First-principles data

| crystal | symmetry | system | functional | remark | calculated minimum direct band gap [eV] |
|---|---|---|---|---|---|
| Sc₂Te₃ (scandium(III) telluride) | R3̄ | (112̄0) surface plane, film thickness 14.1 Å | optB86b-vdW | - | 0.543 |
| Cd₃S₂Te | Fdd2 | - | HISS+SOC | - | 1.890 |
| Hf2N2Se | P63/mmc | - | HISS | - | 3.289 |
| In₂Sb₄Se₄Te₅ | Cm | - | PBEsol+D3(BJ) | doubtful: the gap is so narrow that the bands may be crossed or inverted | 0.253 |
| BaInTaO5 | C2/c | (110) surface, 11.0 Å film | HSE12s | - | 4.504 |
| Al₂Ga₃P₄Sb | Imm2 | (100) surface plane, film thickness 7.9 Å | HSE06 | - | 1.586 |
| ordered Ba₀.₂₅Sr₀.₇₅S | P4/mmm | (110) surface plane, film thickness 15.2 Å | HISS | - | 3.681 |
| Lu2TlF7 | Cmmm | (100) surface, 3.4 Å film | r2SCAN | - | 5.873 |
| Mg2AgInS4 | Cm | (010) surface, 6.1 Å film | HSEsol | - | 2.046 |
| CdBa₂Sb₂ | Cmc2₁ | (100) surface plane, film thickness 4.9 Å | HSE06 | - | 1.649 |
| K2S2O5 | P21/m | (010) surface, 6.1 Å film | HISS | - | 5.338 |
| SrRbCl₂Br | P4/mbm | (101) surface plane, film thickness 7.0 Å | LDA | doubtful: the cells may differ in a second way, such as a distortion that only some of them made, so their differences needn't come from the stated change | 3.892 |
| InAgSeTe | Cc | (010) surface plane, film thickness 8.8 Å | HSE06 | - | 1.812 |
| barite-type TlO₄Cl | - | (001) surface plane, film thickness 11.2 Å | HSE06 | - | 6.307 |
| Cd5SSe4 | I-4m2 | (100) surface, 4.3 Å film | HSE06 | - | 2.758 |
| half-Heusler RuVSb | F4̄3m | (110) surface plane, film thickness 8.4 Å | GW (G0W0@r2SCAN) | - | 0.389 |